Computed values

At the DFT-r2SCAN level, an ordered alloy with Ca on 1 of 8 Al sites in AlN in P63mc (wurtzite structure, neutral Al7CaN8 cell of symmetry Cm, in tension along [0001], other stresses relaxed) (remark: the cell distorts with no load, and only one orientation of that was followed) shows a μ_tot (per 16-atom cell, 11.7% tensile strain) of 1 μB, a μ_tot (per 16-atom cell, 12.2% tensile strain) of 1 μB, a μ_tot (per 16-atom cell, 12.5% tensile strain) of 1 μB and a μ_tot (per 16-atom cell, 12.8% tensile strain) of 1 μB.
According to DFT-PBEsol, Fe in Im-3m, No. 229 (under uniaxial tension along [111], all other stress components relaxed) has a μ_tot (per 1-atom cell, 12.5% tensile strain) of 2.24 μB, a μ_tot (per 1-atom cell, 15% tensile strain) of 2.26 μB, a μ_tot (per 1-atom cell, 17.5% tensile strain) of 2.27 μB, a μ_tot (per 1-atom cell, 20% tensile strain) of 2.29 μB and a μ_tot (per 1-atom cell, 22.5% tensile strain) of 2.3 μB.